First-principles data

Calculations on the recoil ejection of Hf from the surface of bare amorphous HfO2 (kick along the outward normal to the Hf atom, which has 5 Hf-O bonds to the surface and lies 1.85 Å below the highest atom, 1.19 nm² cell at 0 K) with r²SCAN molecular dynamics (remark: not checked against measurements; may be off, as the trajectory didn't conserve energy well; a learned potential made the glass) yield an estimated outward kinetic energy of the ejected HfO2 after a recoil of 19.41 eV of 0.31 eV.